{"formula": "BaAu3Si", "sg": "C2/m", "case": "neutral Si-on-Au antisite (8-fold site), 30-atom cell, from the pure elements", "xc": "PBEsol", "formation energy [eV]": 0.84}